Calculated properties

Compound, Space group, Method, Result, expt.
Li3HSe, Pm-3m, the Bethe-Salpeter equation (on r²SCAN's bands), S1 exciton binding energy (BSE) 0.500 eV; energy of the first bright exciton relative to the lowest singlet exciton 0.000 meV; splitting between the lowest singlet and the first non-dark singlet 0.000 meV; total oscillator strength of the lowest bright exciton 45.04 per nm³; oscillator strength of the first bright exciton along its strongest polarization direction 45.0 per nm³; ΔEST 213.6 meV, -
Li2PtAu, No. 123, r2SCAN, r2SCAN electron-phonon resistivity at 300 K in the lowest-resistivity direction 3.01 micro-ohm cm; r2SCAN electrical resistivity anisotropy ratio (max/min) 3.25; phonon-limited resistivity at 77 K from the Ziman formula (r2SCAN) 0.73 micro-ohm cm; temperature coefficient of the phonon-limited resistivity at 300 K in r2SCAN 0.363 % per K; Drude mean free time of electrons at 300 K from the r2SCAN functional 21.5 fs; ħω_p (r²SCAN) 7.62 eV, -
chalcopyrite CdSiP2, -, r2SCAN, r2SCAN-calculated ε_inf 9.59, -
LiAlSiSe4, I222, r²SCAN+rVV10, "max. k_t² 0.9 %; d33,max 7.0 pC/N; highest longitudinal piezoelectric stress constant 0.13 C/m2; maximum piezoelectric voltage constant g33 114.4 mV m/N; dh 0.0 pC/N; highest piezoelectric charge constant in shear 27.3 pC/N", -
Ti2TaB4, No. 25, r2SCAN, magnetic moment per atom 0.00 μB/atom, -
Na3Sn2Bi, No. 123, r²SCAN+rVV10, photon-energy span of the optically clear window above the lowest-lying plasmon mode 0.00 eV; spectral width of the hyperbolic region 1.26 eV; C* 4; lightness L* 87; red–green coordinate a* 0.00; color coordinate b* -4, -
SrTiN2, No. 129, "PBEsol, fully quasi-harmonic", full-QHA αV/3 at 300 K (PBEsol) 8.2 ppm/°C, -
LaF3, No. 176, r2SCAN, mass density 4.93 g cm⁻³; cohesive energy 6.10 eV/atom, "LaF3 (LaF3 type, P-3c1): density = 5.93 g/cm³ (X-ray density from lattice constants, X-ray diffraction); LaF3 (P-3c1): cohesive energy = 6.13 eV per atom (heats of formation)"
CdZn(SCN)4, C2, r2SCAN, ΔEf 0.05 eV/atom, -
Na5PbSb, Cm, "PET-OMAD, harmonic (on a structure that the potential relaxed and DFT didn't)", "MLIP-predicted lowest ω_opt(Γ) (< 0 if imaginary) 44 cm-1; MLIP highest zone-center phonon frequency without the non-analytical correction 180 cm-1; lowest cell-doubling zone-boundary phonon frequency (MLIP, imaginary modes shown as negative) 24 cm-1; most negative phonon frequency (MLIP, 0 if no imaginary modes) 0 cm-1; upper limit of the phonon spectrum predicted by an ML potential 187 cm-1; first moment of the normalised phonon DOS from a machine-learned potential 106 cm-1", -
InI, Fm-3m, optB86b-vdW, mass density 4.88 g cm⁻³, InI (phase not stated): density = 5.32 g/cm³ (orthorhombic)
NbGe2, No. 180, "a learned potential, quasi-harmonic to first order, on a structure that the potential relaxed and DFT didn't", coefficient of linear thermal expansion parallel to c at 300 K (machine learning force field) 9.5 ppm/°C, -
Ti2BSb, No. 194, r2SCAN, ΔEf -0.60 eV/atom, -
RbB2F7, No. 1, r²SCAN+rVV10, cell volume per atom 13.3 Å³ per atom, -
Sc2WO6, No. 19, PBEsol, magnetic moment per atom 0.00 μB/atom, -
K2ZrAs2O6, No. 166, HSE06, computed band gap 4.25 eV, -
Ba2SrTeO6, No. 12, r2SCAN, mass density 6.12 g cm⁻³; E_compound − E_competing phases -45 meV/atom; cohesive energy 5.08 eV/atom, -
AgAlGeSe4, No. 82, r²SCAN+rVV10, cell volume per atom 24.8 Å³ per atom, -
SrHgS2, No. 58, r2SCAN, mass density 5.18 g cm⁻³; E_compound − E_competing phases -15 meV/atom, -
LiB3, No. 127, r2SCAN, magnetic moment per atom 0.00 μB/atom, -
Ca(SCN)2, No. 15, "r²SCAN, of the electrons alone", birefringence Δn 0.344; refractive index 1.897, -
GaAlS2, No. 156, rev-vdW-DF2, cell volume per atom 21.9 Å³ per atom, -
HgIn2Se4, No. 7, "r²SCAN+rVV10, averaged at 300 K", direction-averaged hole mass 1.24 m_e, -
Zr8Zn, No. 189, r²SCAN+rVV10, ΔEf 0.04 eV/atom, -